Simulation summary

SrCu2As2 (P4/nmm, no. 129) by DFT-PBEsol => density of states within about 0.2 eV of the Fermi level 0.338 states/eV per atom
HfTiAg2 (P4mm) by rev-vdW-DF2 => density of states within about 0.2 eV of the Fermi level 0.586 states/eV per atom, mean Fermi velocity 4.028 10⁵ m/s